{"compound": "one Ca atom on free-standing pristine monolayer 1H-MoSe2", "method": "RPBE on r2SCAN+rVV10 geometries", "remark": "not checked against measurements; assumes that the spin changes freely", "trans-sheet penetration energy barrier measured from the as-landed position [eV]": 4.03}
{"compound": "1T-ZrS₂ monolayer, free-standing, with one top-side S point vacancy and one Pb atom", "method": "HSE06+rVV10 on r2SCAN+rVV10 geometries", "remark": "not checked against measurements", "out-of-plane diffusion barrier across the sheet from the top side, from the landing site [eV]": 3.57, "penetration barrier from below, relative to the landing site [eV]": 2.52}
{"compound": "one N atom on free-standing monolayer h-BN with a 21.8° tilt boundary of pentagons and heptagons, with B-B bonds", "system": "the relaxed defect's two sides differ, and one is called the upper", "method": "RPBE-D3(0) on r2SCAN+rVV10 geometries", "remark": "r2SCAN+rVV10 missed the one such barrier measured; bonds of the sheet break open; only between two bound sites, not for getting free; leaving the opening costs more; changing places with one of the sheet's atoms may be far easier; partly strain, at r2SCAN+rVV10's lattice constant", "penetration barrier from the upper side, relative to the initially adsorbed state [eV]": 2.95, "barrier to pass through the sheet from where it lands, from below [eV]": 1.74}
{"compound": "lone C atom on free-standing monolayer h-BN with a four-atom defect hole consisting of one N site and its three neighbouring sites", "method": "r2SCAN+rVV10", "remark": "r2SCAN+rVV10 missed the one such barrier measured; the atom falls into the opening, which then holds it; leaving the opening costs more", "energy barrier from its landing spot through the sheet to the opposite side [eV]": 0.00}
{"compound": "one Si atom on free-standing graphene with a four-atom hole (one C and its three neighbours)", "method": "r2SCAN+rVV10", "remark": "r2SCAN+rVV10 missed the one such barrier measured; bonds of the sheet break open; only between two bound sites, not for getting free; leaving the opening costs more", "energy barrier from its landing spot through the sheet to the opposite side [eV]": 0.72}
{"compound": "single Ga atom on freestanding monolayer 1H-WSe₂ with one W and three adjacent Se atoms removed from the upper face", "method": "HSE06+rVV10 on r2SCAN+rVV10 geometries", "remark": "not checked against measurements; a trap on the path costs more to leave; from below, a trap on the path costs more to leave; leaving the opening costs more", "out-of-plane diffusion barrier across the sheet from the top side, from the landing site [eV]": 0.35, "penetration barrier from below, relative to the landing site [eV]": 0.22}
{"compound": "Br/1H-MoS₂ (one Br atom, pristine free-standing monolayer)", "method": "r2SCAN+rVV10", "remark": "r2SCAN+rVV10 missed the one such barrier measured; bonds of the sheet break open; new bonds form within the sheet; the top may be in a higher spin state; the atom probably desorbs more easily than it passes", "energy barrier from its landing spot through the sheet to the opposite side [eV]": 8.80}
{"compound": "lone calcium atom on a free-standing one-layer InSe membrane with one missing Se atom in the top face", "method": "RPBE on r2SCAN+rVV10 geometries", "remark": "not checked against measurements; from below, a trap on the path costs more to leave; leaving the opening costs more", "out-of-plane diffusion barrier across the sheet from the top side, from the landing site [eV]": 1.35, "penetration barrier from below, relative to the landing site [eV]": 1.82}
{"compound": "one H atom on free-standing monolayer h-BN with a four-atom hole (one N and its three neighbours) whose 6 rim atoms each carry one H", "method": "r2SCAN+rVV10", "remark": "r2SCAN+rVV10 missed the one such barrier measured; changing places with one of the sheet's atoms may be far easier", "energy barrier from its landing spot through the sheet to the opposite side [eV]": 0.12, "saddle-point energy for passage through the sheet relative to the isolated atom [eV]": 0.01, "transition-state energy for passing through the sheet, relative to ½ H₂ [eV]": 2.34, "relative energy of the penetration transition state, pristine-sheet adatom reference [eV]": 0.08}
{"compound": "lone H atom on free-standing graphene missing two adjacent carbon atoms", "method": "rev-vdW-DF2 on r2SCAN+rVV10 geometries", "remark": "r2SCAN+rVV10 missed the one such barrier measured; a trap on the path costs more to leave; only between two bound sites, not for getting free; leaving the opening costs more; partly strain, at r2SCAN+rVV10's lattice constant", "energy barrier from its landing spot through the sheet to the opposite side [eV]": 0.16}
{"compound": "lone niobium atom on a free-standing one-layer GaSe membrane with one missing Se atom in the top face", "method": "rev-vdW-DF2 on r2SCAN+rVV10 geometries", "remark": "not checked against measurements; a trap on the path costs more to leave; from below, a trap on the path costs more to leave; assumes that the spin changes freely; leaving the opening costs more", "out-of-plane diffusion barrier across the sheet from the top side, from the landing site [eV]": 2.20}
{"compound": "one Si guest atom on free-standing monolayer h-BN containing a four-atom pore (one N site and its three neighbours) whose 6 rim atoms each bear one H", "method": "rev-vdW-DF2 on r2SCAN+rVV10 geometries", "remark": "r2SCAN+rVV10 missed the one such barrier measured; the atom probably desorbs more easily than it passes; assumes that the spin changes freely; partly strain, at r2SCAN+rVV10's lattice constant", "energy barrier from its landing spot through the sheet to the opposite side [eV]": 1.07}
{"compound": "lone rhenium atom on a free-standing one-layer InSe membrane with one missing Se atom in the top face", "method": "rev-vdW-DF2 on r2SCAN+rVV10 geometries", "remark": "not checked against measurements; a trap on the path costs more to leave; from below, a trap on the path costs more to leave; assumes that the spin changes freely; leaving the opening costs more", "out-of-plane diffusion barrier across the sheet from the top side, from the landing site [eV]": 0.60, "penetration barrier from below, relative to the landing site [eV]": 0.84}
{"compound": "Pb adatom on porous free-standing graphene lacking one six-atom ring, the 6 dangling-bond edge atoms each capped by one F", "method": "HSE06+rVV10 on r2SCAN+rVV10 geometries", "remark": "not checked against measurements; a trap on the path costs more to leave", "trans-sheet penetration energy barrier measured from the as-landed position [eV]": 1.17}
{"compound": "one Cl atom on free-standing monolayer 1H-MoS₂ with two S vacancies, one in each face and as close as they can be", "method": "rev-vdW-DF2 on r2SCAN+rVV10 geometries", "remark": "r2SCAN+rVV10 missed the one such barrier measured; bonds of the sheet break open; partly strain, at r2SCAN+rVV10's lattice constant", "energy barrier from its landing spot through the sheet to the opposite side [eV]": 3.27, "saddle-point energy for passage through the sheet relative to the isolated atom [eV]": -0.40, "transition-state energy for passing through the sheet, relative to ½ Cl₂ [eV]": 1.02, "relative energy of the penetration transition state, pristine-sheet adatom reference [eV]": 0.59}
{"compound": "single Nb atom on free-standing ML 1T-SnS₂ with a top-bottom S vacancy pair at the shortest possible separation", "method": "rev-vdW-DF2 on r2SCAN+rVV10 geometries", "remark": "not checked against measurements; a trap on the path costs more to leave", "trans-sheet penetration energy barrier measured from the as-landed position [eV]": 1.22}